Calculated properties

The initial uptake of bis(2,4-dimethylpentadienyl)ruthenium with no inhibitor on clean ruthenium (0001) versus OH-terminated amorphous Ta2O5 (4.7 OH/nm²) (gas-phase precursor at a pressure of 10 Pa) was studied in transition-state theory on rev-vdW-DF2//r²SCAN+rVV10 (no better than guessing on published processes) (remark: this method missed its lab check on sticking probabilities; first steps on ideal surfaces, not a film's selectivity; one patch of a glass that a learned potential made; the slab has a lower form; this approach missed its lab check on selectivity; uptake on Ru(0001) may be too high; uptake on Ta2O5 may be too high), where its decadic logarithm of the uptake rate ratio r(Ru(0001))/r(Ta2O5) at 150 °C equals 1.6, its decadic logarithm of the uptake rate ratio r(Ru(0001))/r(Ta2O5) at 250 °C equals 1.1 and its decadic logarithm of the uptake rate ratio r(Ru(0001))/r(Ta2O5) at 350 °C equals 0.9.